Cu in Fm-3m, No. 225, foreign Al atom on the (111) crystal face, unreconstructed vicinal (332), close-packed B-type steps (triangular microfacet), terrace width 11.7 Å, one Al per 7.6 Å of step length, Al adatom at an hcp terrace site by GGA-PBEsol (remark: converged only to about 0.04 eV) -> change in the work function from the clean surface's -0.26 eV
Ru in P63/mmc, No. 194, foreign Au atom on the (0001) crystal face, non-reconstructed (01-19) vicinal with terraces of mean width 10.5 Å bounded alternately by A and B steps, Au adatoms decorating the close-packed A step (square-faceted riser) at a line density of 1 per 8.1 Å by GGA-PBEsol (remark: converged only to about 0.04 eV) -> change in the work function from the clean surface's 0.02 eV